Computed values

wurtzite carborundum, carriers: electrons by PBEsol, with the gap widened to HSE06's -> electronic dielectric constant with a scissor shift to the HSE06 band gap 6.4, static dielectric constant with the band gap corrected to the HSE06 value 9.8